Task: estimate the transition-state theory on HSE06-D3(BJ)//r2SCAN+rVV10 (no better than guessing on published processes) result for the initial uptake of MoF6 with no inhibitor on wurtzite CoO(0001) with 5.7 bridging OH per nm² (a model of cobalt's native oxide) versus amorphous Si3N4 with 4.3 NH2 and 4.3 NH per nm² (precursor at 10 Pa) (remark: r2SCAN+rVV10 missed its lab check on sticking probabilities; first steps on ideal surfaces, not a film's selectivity; one patch of a glass that a learned potential made; the slab has a lower form; this approach missed its lab check on selectivity; uptake on oxidised Co may be too high).
Answer: log10(rate on oxidised Co / rate on Si<sub>3</sub>N<sub>4</sub>) at 250 °C 0.7, log10(rate on oxidised Co / rate on Si<sub>3</sub>N<sub>4</sub>) at 400 °C 1.6 and log10(rate on oxidised Co / rate on Si<sub>3</sub>N<sub>4</sub>) at 550 °C 2.3